First-principles data

| Crystal | Space group | System | Method | Remark | Result |
|---|---|---|---|---|---|
| β-silicon nitride | - | defect pair of a substitutional C impurity at the Si site and a substitutional C impurity at the Si site, total spin moment of 0 μB in the 0 charge state and 1 μB in the -1 charge state, with a metastable structure in the 0 charge state | HISS | one charge is never the lowest (negative U); the pair isn't bound at some charges; such values missed their lab check | vertical PL energy, conduction band electron captured by the defect at q = 0 2.34 eV; E_abs for electron photoemission to the conduction band from q = -1 (vertical) 4.34 eV; vertical luminescence energy for valence-band hole capture, initial defect charge -1 2.28 eV; vertical valence-band-to-defect transition energy, initial charge 0 4.29 eV |
| H transfer from adsorbed Si3H8 to the surface, leaving adsorbed SiH3SiH2SiH2, on Si-terminated C54-TiSi2(111) already bearing 4.4 CH3CH(CH3)O per square nanometer | - | 1.36 nm² surface supercell | rev-vdW-DF2 | the layer has a lower arrangement that the search missed; the saddle has no imaginary mode on a rigid slab; the surface itself rearranges; counts from the reactant's rearranged layer; the top may be too high, as its layer is in a higher form than the reactant's; the search may have missed a lower arrangement of the layer; the barrier may be too low, as DFT didn't follow the whole path | length of the breaking Si-H bond in the transition state 2.11 Å; net adsorbate charge at the transition state from Bader analysis -0.90 e; ΔZPE‡ (forward) -0.07 eV |
| interstitially incorporated W in amorphous Si4O5N2 | - | charge state q = +1, lowest-energy site per supercell, averaged over supercells | r²SCAN | a learned potential made the glass | net atomic charge of W from Bader analysis 1.18 e; total spin moment M_tot 3 μ_B |
| scandium trialuminide | Pm-3m | substitutional Be impurity at the Sc site | r²SCAN | - | q_Bader(Be) 0.41 e; magnetic moment on the Be atom 0 μ_B; relaxation volume -5.8 Å^3; d_min(Be-Al) 2.76 Å |
| Ni | Fm-3m | kink in the B step (close-packed, with a triangular microfacet) on the (111) surface, unreconstructed, from the vicinal (9 11 5) surface with kinks 6.1 Å apart and terraces 7.1 Å wide | GGA-PBEsol | - | drop in kink creation energy on geometry optimisation 14 meV; number of extra broken bonds per kink relative to the straight step (2.94 Å cutoff) 1 |
| fluorinated wurtzite ZnO(0001), with 5.6 bridging F per nm² | - | Cl atom (bonded to 3 Zn of the surface) of reacted SiMe3Cl (split into C3H9FSi (with F from the slab, with no bond to the surface) and Cl (on Zn)), θ = 0.92 nm⁻² | HSE06 ΔSCF on r²SCAN+rVV10 geometries | not checked against measurements; the slab has an unscreened polarization field; other products may be lower | Cl 2p3/2 core-electron binding energy (CEBE) shift referenced to Cl attached to Si in an isolated Si(CH3)3Cl molecule -0.99 eV |
| β-ZrF4(100) with one added ZrF4 unit | - | reaction ZrI* + 3 F* → ZrF3I(g) at the added Zr atom (originally bonded to 6 F), 1.54 nm² cell | RPBE//r²SCAN+rVV10 | not checked against measurements | ΔE_des of the etch product -0.31 eV |
| rock-salt magnesium oxide | - | defect pair of a substitutional Al impurity at the Mg site and a substitutional Li impurity at the Mg site, ground-state structure at each charge state q | HSEsol | not checked against measurements | relaxation volume in charge state +1 with the Fermi level at the valence band maximum -3.6 Å^3; Ω_rel for q = +1 with EF at the conduction-band minimum 6.6 Å^3 |